- SiO2(101) (α-cristobalite, single SiOH: 4.9 nm⁻²), N atom (in Cl2H3HfN2; bonded to H, N and Hf; accepting an H bond from O) of the adsorbed product of the step O-HfCl3* + N2H4 → O-HfCl2(NHNH2)* + HCl (earlier: HfCl4 binds at O-H and loses Cl as HCl), coverage 0.61 per nm²: r2SCAN on r2SCAN+rVV10 geometries (remark: the product may have lower forms) initial-state Bader charge of N (no core hole) -0.92 e, Bader charge on N in the core-hole state, including the charge of the hole -0.89 e, increase in the adsorbate's Bader electron population with the core hole (an overestimate of the charge transfer) 0.16
- BHBr(ads) → BBr(ads) + H(ads) on the W(110) surface: rev-vdW-DF2 breaking B-H bond distance at the TS 1.70 angstrom, imaginary frequency of the transition state (magnitude, rigid slab) 612 cm-1, net charge on the adsorbate at the saddle point (Bader partitioning) -0.87 e, zero-point energy contribution to the forward activation barrier -0.08 eV